Simulation summary

Compound	Case	Functional	Remark	Result
clean copper (111) surface	reaction Zr(NMe2)4 → Zr(NMe2)3* + NMe2* (Zr(NMe2)4 = tetrakis(dimethylamido)zirconium) at a full inhibitor layer of acetylacetone (enol) (bound by Hacac → C5H7O2* + ½ H2; 2.7 per nm²), less one molecule per cell,, in-plane cell area 1.48 nm²	r²SCAN+rVV10	the inhibitors move aside, over an unknown barrier	atoms-in-molecules (AIM) charge of the reacting Zr atom at the transition state 2.23 e; atoms-in-molecules (AIM) charge of the reacting N atom at the transition state -1.15 e
OH-terminated amorphous HfO₂ (6.7 OH nm⁻²)	reaction O-H* + ZrCl4 → O-ZrCl3* + HCl, in-plane cell area 1.19 nm²	r²SCAN+rVV10	one patch of a glass that a learned potential made	atoms-in-molecules (AIM) charge of the reacting Zr atom at the transition state 2.52 e; atoms-in-molecules (AIM) charge of the reacting Cl atom at the transition state -0.68 e
hydroxylated ZrO₂ (monoclinic) (-111), 4.5 bridging OH/nm^2	reaction O-Zr(NEtMe)3* + H2O → O-Zr(NEtMe)2(OH)* + HNEtMe (co-reactant's ligand exchange; following O-H* + Zr(NEtMe)4 → O-Zr(NEtMe)3* + HNEtMe; the grafted Zr is bonded to two O of the surface), in-plane supercell area 1.33 nm²	r²SCAN+rVV10	-	Bader partial charge of the reacting zirconium atom at the transition state 2.51 e; Bader partial charge of the reacting nitrogen atom at the transition state -1.24 e; Bader partial charge of the reacting oxygen atom at the transition state -1.23 e; Bader partial charge of the reacting hydrogen atom at the transition state 0.56 e